DFT results

Ba5Nb4O15 [P-3m1]
functional: HSE06
remark: doubtful: it includes the strain energy of another functional's geometry
ΔH_f: -3.1 eV/atom

Bi2PbS4 [#166], 2D slab, 1L nanosheet
functional: HSE06
remark: doubtful: it includes the strain energy of another functional's geometry
ΔH_f: -0.4 eV/atom

PdZrHfMg [#99]
functional: PBEsol
ΔH_f: -0.4 eV/atom

BaCa2ZnSe4 [Cmcm]
functional: PBEsol
ΔH_f: -1.7 eV/atom